Computed values

We ran HSE on BeZn2S3 in P3m1 (remark: doubtful) and found that its electron effective mass is 0.24 m_0.
We ran GGA-PBEsol on AgCa2GaSe4 in I-42m and found that its ΔH_f is -1.03 eV/atom.
When VWB4 in Immm is calculated with GGA-PBEsol, the lowest ω_opt(Γ) (< 0 if imaginary) is 50.26 cm-1.
We ran r²SCAN on Sr2RuGa in R3m and found that its length of lattice vector a is 4.273 Å, its cell parameter along the c axis is 25.02 Å, its mass density is 4.358 g/cm³, its average nearest-neighbor distance is 2.858 Å, its shortest Ru nearest-neighbour distance is 2.467 Å and its longest center-to-vertex distance in the Ru coordination polyhedron is 2.467 Å.
We ran rVV10 on VTi2Se4Te2 in C2/m and found that its lowest ω_opt(Γ) (< 0 if imaginary) is 88.97 cm-1.
When Y4Co2Pt2BC in I4/mmm is calculated with r²SCAN, the mass density is 8.195 g/cm³, the average nearest-neighbor distance is 2.320 Å, the length of lattice vector a is 7.038 Å, the cell parameter along the c axis is 7.253 Å, the mean C–neighbor distance (2 nearest neighbors) is 1.790 Å and the mean B–neighbor distance (2 nearest neighbors) is 1.836 Å.
When AlGaS3 in Cc is calculated with PET-OMat-S+D3(BJ) (machine-learned potential), the ΔH_f is -0.96 eV/atom.
When Be3HgS3Se in R3m is calculated with GGA-PBEsol (remark: doubtful: two programs disagree under PBEsol), the Voigt–Reuss–Hill shear modulus is 23.57 GPa, the Young's modulus (Voigt–Reuss–Hill average) is 64.27 GPa, the ν_VRH is 0.363, the longitudinal wave velocity of the polycrystalline aggregate is 4.744 km s⁻¹, the polycrystalline transverse sound velocity is 2.197 km s⁻¹ and the θ_D from elastic constants is 285.9 K.